The (1 1 0) facet of cubic CaCl2 (calcium dichloride) in Fm-3m, #225 (thickness t = 11.7 Å) was studied in DFT-PBEsol, where its mean nearest-neighbour (NN) spacing equals 2.785 angstrom, its slab thickness between the outermost nuclei equals 9.536 angstrom and its minimum interatomic distance equals 2.691 angstrom.
The (1 1 1) facet of gamma′-TiCo3 (thickness t = 6.1 Å) was studied in DFT-PBEsol, where its mean nearest-neighbour (NN) spacing equals 2.472 angstrom, its slab thickness between the outermost nuclei equals 4.038 angstrom and its minimum interatomic distance equals 2.469 angstrom.
Within DFT-PBEsol, the (0 0 1) facet of tetragonal HfSnSe4 in I41/a, #88 (thickness t = 10.3 Å) is found to have a mean nearest-neighbour (NN) spacing of 2.622 angstrom, a slab thickness between the outermost nuclei of 9.610 angstrom and a minimum interatomic distance of 2.606 angstrom.
The (0 0 1) facet of rutile molybdenum(IV) oxide (thickness t = 5.4 Å) was studied in DFT (LDA) (remark: doubtful), where its mean nearest-neighbour (NN) spacing equals 1.873 angstrom and its minimum interatomic distance equals 1.861 angstrom.
Within DFT-PBEsol, the (100) surface of TiCoSi in Pnma (9.1 Å film) is found to have a mean nearest-neighbour (NN) spacing of 2.316 angstrom, a slab thickness between the outermost nuclei of 8.753 angstrom and a minimum interatomic distance of 2.171 angstrom.
The (0 1 0) facet of orthorhombic Li2PdO2 in Immm, #71 (thickness t = 5.7 Å) was studied in DFT-PBEsol, where its mean nearest-neighbour (NN) spacing equals 1.926 angstrom, its slab thickness between the outermost nuclei equals 3.851 angstrom and its minimum interatomic distance equals 1.887 angstrom.
The (0 1 0) facet of orthorhombic ordered PtIn1.5Al0.5 in Cmmm, #65 (thickness t = 6.3 Å) was studied in DFT-PBEsol, where its mean nearest-neighbour (NN) spacing equals 2.605 angstrom, its slab thickness between the outermost nuclei equals 5.365 angstrom and its minimum interatomic distance equals 2.538 angstrom.
A (100)-oriented slab of MnFeGe4 (t ≈ 9 Å, outermost Ge atoms replaced with Sn) was studied in DFT-PBE, where its mean nearest-neighbour (NN) spacing equals 2.531 angstrom, its vertical distance between the top and bottom atoms equals 8.676 angstrom and its substituent–host nearest-neighbor distance in the film equals 2.717 angstrom.